Computed values

When Cr solute at the (10-12)[1-210] symmetrical tilt grain boundary in hcp Ru (solute swapped for a Ru atom 1.3 Å from the plane of the boundary, one per 0.69 nm² of boundary area) is calculated with r2SCAN (remark: this method missed its lab check), the impurity segregation energy with respect to the substitutional position in bulk Ru (negative = attractive) is -0.13 eV.